First-principles data

atomic N adsorbed on Ru(0001) precovered with 1.3 dmbd per nm², 1.59 nm² cell, dmbd: 2,3-dimethylbutadiene by RPBE//rev-vdW-DF2 (remark: the same calculation in rev-vdW-DF2 missed its lab check on clean surfaces) => formation energy referenced to gas-phase NH3 and H2 0.01 eV